Computed values

formula & symmetry & method & remark & total energy with respect to the C2/m configuration with 33% unlike-atom pairs [meV per atom] \\
\hline
triclinic HfZrS$_{4}$ & P1, #1 & rev-vdW-DF2 & doubtful: it relaxed to a cell whose proportions differ from the given one's by over 8% & 0.199 \\